Formula & Symmetry & Case & Functional & Remark & Result \\
\hline
InGaZnO4 in a low-density amorphous state at 5.53 g/cm³ & - & O atom (bonded to 1 In, 1 Ga and 1 Zn; 2.89 Å from the defect) at interstitial H (charge -1; as a hydroxyl; nearest metals Ga at 2.4 Å, Ga at 2.5 Å, Zn at 2.5 Å, Zn at 2.7 Å and In at 2.9 Å) & r2SCAN & such values missed their lab check; a learned potential made the glass; metals trap two of the electrons, and in HSE06 such forms are almost never as stable as charge +1; includes a lasting rearrangement of the glass & NQCC C_Q for ¹⁷O 4.01 MHz; η (EFG) 0.71 \\
amorphous SiO2 with 4.1 OH per 100 Å² of surface & - & reaction [C5H9O2]* + Ru(tmm)(CO)3 → [C5H9O2]Ru(tmm)(CO)2* + CO (Ru(tmm)(CO)3 = tricarbonyl(trimethylenemethane)ruthenium) at a full inhibitor layer of pivalic acid (bound by tBuCOOH + OH* → C5H9O2* + H2O; 2.8 per nm²), less one molecule per cell,, in-plane cell area 1.45 nm² & rev-vdW-DF2//r²SCAN+rVV10 & not checked against measurements; one patch of a glass that a learned potential made; the slab has a lower form & energy change of reaction from isolated reactants to adsorbed products 0.91 eV; reaction energy between isolated reactants and isolated products 1.07 eV \\
C49 TiSi2 & Cmcm & - & PBEsol & not checked against measurements & a-axis ρ₀λ figure of merit in the constant-mean-free-path approximation 17.2 ×10⁻¹⁶ Ω m²; resistivity–mean free path product for transport along b, constant-λ approximation 40.0 ×10⁻¹⁶ Ω m²; resistivity–mean free path product for transport along c, constant-λ approximation 17.1 ×10⁻¹⁶ Ω m²; direction-averaged ρ₀λ product (constant mean free path approximation) 21.2 ×10⁻¹⁶ Ω m² \\
elementary step CH2NH2* + * → CH2* + NH2* on Si-terminated NbSi2(10-12) & - & - & RPBE//rev-vdW-DF2 & - & ETS − EIS, with the adsorbed reactant as initial state 1.19 eV \\